Calculations on monoclinic Ba₂NpMoO₆ (C2/m) with r²SCAN+U yield a calculated bandgap energy of 0.91 eV.
Calculations on monoclinic SrTeO₃ (C2) with r2SCAN meta-GGA yield a hole effective mass along [001] of 8.6 m_e and a hole effective mass along [010] of 29 m_e.
Calculations on rhombohedral TiW(PO₄)₃ (R3c) with r²SCAN+U yield a hole effective mass along [001] of 39 m_e.
With r²SCAN shifted to the HSE06 gap, we obtain for monoclinic AgPS₃ (C2/m) a calculated optical absorption onset relative to E_g of 0.33 eV, an absorption threshold for vertical transitions at α = 10 μm⁻¹ of 3.42 eV, an optical absorption coefficient for vertical transitions at a wavelength of 589 nm of 0.00 per μm and a η_max of an ideal 0.5 μm thick solar cell (direct transitions only) of 7.9 %.
With r2SCAN meta-GGA, we obtain for monoclinic La₈RuPd₂C (P2/m) an intensity reflection coefficient at 450 nm of 51 %, an intensity reflection coefficient at 550 nm of 50 %, an intensity reflection coefficient at 633 nm of 49 % and an intensity reflection coefficient at 650 nm of 49 %.
Calculations on Sc3PdCu2In3 (P-62m) with r2SCAN meta-GGA yield a magnitude of C_Q(Pd) of 101 MHz, a Pd NQR frequency ν_NQR (highest line) of 30.3 MHz, an EFG V_zz (Cu) of 3.44 ×10²¹ V/m², a η_Q(Cu) of 0.00, a magnitude of C_Q(Cu) of 18.3 MHz and a Cu NQR frequency ν_NQR (highest line) of 9.14 MHz.
With r2SCAN meta-GGA, we obtain for cubic Al₆Am₄O₁₂Te (I4̄3m) a saturation magnetization of 0.80 T.
With r2SCAN meta-GGA, we obtain for La3Mg3Zn8 (Immm) an atomic volume of 21.0 Å3/atom.